Q: What does B3LYP give for Cu16Zn8ThGe7S32 (space group P-42m)?
A: The ΔE_f is -0.66 eV atom⁻¹.

Task: estimate the DFT-r2SCAN result for K2CaHgF6 (space group R3).
Answer: self-trapping energy E_ST for electrons 1.35 eV, depth of the electron polaron state below the conduction band minimum 3.35 eV and E_ST (electron localised on a metal or metalloid) 1.35 eV